When a-(Ta2O5)0.351(TiO2)0.649 is calculated with r2SCAN+rVV10 (remark: a learned potential made the glass), the Cahill-Pohl minimum thermal conductivity at 300 K is 0.90 W/(m K), the Cahill-Pohl minimum thermal conductivity at high temperature is 1.0 W/(m K), the longitudinal speed of sound is 4.69 km/s and the transverse speed of sound is 2.54 km/s.
When a-(Ga2O3)0.449(ZnO)0.551 is calculated with r2SCAN+rVV10 (remark: a learned potential made the glass), the Cahill-Pohl minimum thermal conductivity at 300 K is 0.96 W/(m K), the Cahill-Pohl minimum thermal conductivity at high temperature is 1.1 W/(m K), the longitudinal speed of sound is 5.04 km/s and the transverse speed of sound is 2.63 km/s.
When a-N50Si50 (2.854 g/cm3) is calculated with r2SCAN+rVV10 (remark: a learned potential made the glass), the Cahill-Pohl minimum thermal conductivity at 300 K is 1.5 W/(m K), the Cahill-Pohl minimum thermal conductivity at high temperature is 2.2 W/(m K), the longitudinal speed of sound is 9.60 km/s and the transverse speed of sound is 5.70 km/s.
When amorphous Sb34Te66 is calculated with r2SCAN+rVV10 (remark: a learned potential made the glass; its conductivities tend to be high), the Cahill-Pohl minimum thermal conductivity at 300 K is 0.24 W/(m K), the Cahill-Pohl minimum thermal conductivity at high temperature is 0.24 W/(m K), the longitudinal speed of sound is 2.27 km/s and the transverse speed of sound is 1.20 km/s.
When a-Ag11As31S58 (at.%) is calculated with r2SCAN+rVV10 (remark: a learned potential made the glass; its conductivities tend to be high), the Cahill-Pohl minimum thermal conductivity at 300 K is 0.39 W/(m K), the Cahill-Pohl minimum thermal conductivity at high temperature is 0.40 W/(m K), the longitudinal speed of sound is 2.93 km/s and the transverse speed of sound is 1.56 km/s.
We ran r2SCAN+rVV10 on a-In14Sb10Te76 (at.%) (remark: a learned potential made the glass; its conductivities tend to be high) and found that its Cahill-Pohl minimum thermal conductivity at 300 K is 0.23 W/(m K), its Cahill-Pohl minimum thermal conductivity at high temperature is 0.24 W/(m K), its longitudinal speed of sound is 2.23 km/s and its transverse speed of sound is 1.19 km/s.
When amorphous Hf69Si31 oxide is calculated with r2SCAN+rVV10 (remark: a learned potential made the glass), the Cahill-Pohl minimum thermal conductivity at 300 K is 0.89 W/(m K), the Cahill-Pohl minimum thermal conductivity at high temperature is 0.98 W/(m K), the longitudinal speed of sound is 4.63 km/s and the transverse speed of sound is 2.52 km/s.
When a-Ge14Te36Se25S25 (at.%) is calculated with r2SCAN+rVV10 (remark: a learned potential made the glass; its conductivities tend to be high), the Cahill-Pohl minimum thermal conductivity at 300 K is 0.26 W/(m K), the Cahill-Pohl minimum thermal conductivity at high temperature is 0.26 W/(m K), the longitudinal speed of sound is 2.25 km/s and the transverse speed of sound is 1.23 km/s.
When amorphous 61Bi$_{2}$O$_{3}$-32Al$_{2}$O$_{3}$-7Ta$_{2}$O$_{5}$ (mol%) is calculated with r2SCAN+rVV10 (remark: a learned potential made the glass), the Cahill-Pohl minimum thermal conductivity at 300 K is 0.59 W/(m K), the Cahill-Pohl minimum thermal conductivity at high temperature is 0.62 W/(m K), the longitudinal speed of sound is 3.36 km/s and the transverse speed of sound is 1.79 km/s.
When a-Ge31Si38Se31 (at.%) is calculated with r2SCAN+rVV10 (remark: a learned potential made the glass; its conductivities tend to be high), the Cahill-Pohl minimum thermal conductivity at 300 K is 0.58 W/(m K), the Cahill-Pohl minimum thermal conductivity at high temperature is 0.61 W/(m K), the longitudinal speed of sound is 4.22 km/s and the transverse speed of sound is 2.47 km/s.
We ran r2SCAN+rVV10 on a-Si45As25Se30 (at.%) (remark: a learned potential made the glass; its conductivities tend to be high) and found that its Cahill-Pohl minimum thermal conductivity at 300 K is 0.49 W/(m K), its Cahill-Pohl minimum thermal conductivity at high temperature is 0.51 W/(m K), its longitudinal speed of sound is 3.68 km/s and its transverse speed of sound is 2.13 km/s.
We ran r2SCAN+rVV10 on a-Si0.93Mg0.07O0.246N1.122 (remark: a learned potential made the glass) and found that its Cahill-Pohl minimum thermal conductivity at 300 K is 1.5 W/(m K), its Cahill-Pohl minimum thermal conductivity at high temperature is 2.2 W/(m K), its longitudinal speed of sound is 9.38 km/s and its transverse speed of sound is 5.45 km/s.
We ran r2SCAN+rVV10 on amorphous Si94Ca6 oxide (remark: a learned potential made the glass) and found that its Cahill-Pohl minimum thermal conductivity at 300 K is 1.0 W/(m K), its Cahill-Pohl minimum thermal conductivity at high temperature is 1.2 W/(m K), its longitudinal speed of sound is 5.85 km/s and its transverse speed of sound is 3.48 km/s.
We ran r2SCAN+rVV10 on amorphous Sc46Al33La21 oxide (remark: a learned potential made the glass) and found that its Cahill-Pohl minimum thermal conductivity at 300 K is 1.1 W/(m K), its Cahill-Pohl minimum thermal conductivity at high temperature is 1.3 W/(m K), its longitudinal speed of sound is 6.22 km/s and its transverse speed of sound is 3.25 km/s.
We ran r2SCAN+rVV10 on a-(SiO2)0.743(P2O5)0.086(CaO)0.114(Y2O3)0.057 (remark: a learned potential made the glass) and found that its Cahill-Pohl minimum thermal conductivity at 300 K is 0.97 W/(m K), its Cahill-Pohl minimum thermal conductivity at high temperature is 1.1 W/(m K), its longitudinal speed of sound is 5.23 km/s and its transverse speed of sound is 3.15 km/s.
We ran r2SCAN+rVV10 on a-As13Te56S31 (at.%) (remark: a learned potential made the glass; its conductivities tend to be high) and found that its Cahill-Pohl minimum thermal conductivity at 300 K is 0.25 W/(m K), its Cahill-Pohl minimum thermal conductivity at high temperature is 0.25 W/(m K), its longitudinal speed of sound is 2.20 km/s and its transverse speed of sound is 1.16 km/s.